Simulation summary

BEEF-vdW on rev-vdW-DF2 geometries predicts that an ordered monolayer of the phosphonic acid C6H7O3P (R-PO(OH)2 → RPO3H* + ½ H2, R = phenyl) on bare Cu(111) substrate (5.21 × 10¹⁴ molecules/cm², 2 per cell) (remark: this kind of calculation missed its lab check; such changes were mostly too negative) has a change in work function on coating of -1.21 eV.
rev-vdW-DF2 predicts that an ordered monolayer of the thiol C12H26S (R-SH → RS* + ½ H2, R = dodecyl) on bare Ru(0001) substrate (4.54 × 10¹⁴ molecules/cm², 2 per cell) (remark: this kind of calculation missed its lab check; such changes were mostly too negative) has a change in work function on coating of -2.02 eV.
r²SCAN+rVV10 on rev-vdW-DF2 geometries gives an ordered monolayer of the aminosilane C22H49NSi (O-H* + R-SiMe2(NMe2) → O-SiMe2R* + HNMe2, R = octadecyl) on hydroxylated α-quartz SiO₂(0001) (9.7 geminal silanols/nm²) (3.25 × 10¹⁴ molecules/cm², 2 per cell) (remark: this kind of calculation missed its lab check; such changes were mostly too negative) a change in work function on coating (the step in the vacuum level, with no band bending) of -1.23 eV.
BEEF-vdW on rev-vdW-DF2 geometries gives an ordered monolayer of the phosphonic acid C8H19O3P (R-PO(OH)2 → RPO3H* + H*, R = octyl, H* on a surface anion) on pristine (001) facet of monoclinic-phase HfO₂ (3.79 × 10¹⁴ molecules/cm², 1 per cell) (remark: this kind of calculation missed its lab check; such changes were mostly too negative) a change in work function on coating (the step in the vacuum level, with no band bending) of -1.46 eV.